When P42/nmc-phase HfO2 whose cation sites are 6.25% La and whose anion sites are 3.12% H (σ = 0, single SQS configuration, Hf30La2O62H2) is calculated with r2SCAN+rVV10 (remark: the tetragonal cell is distorted, and is tetragonal only on average), the ECN(H) is 2.4 and the average bond length of H is 2.074 Å. When antipolar Pbca HfO2 co-doped with 3.12% Sc on the cation sublattice and 1.56% H on the anion sublattice (σ = 0, single SQS configuration, Hf31ScO63H) is calculated with r2SCAN+rVV10, the ECN(H) is 3.0 and the average bond length of H is 2.177 Å.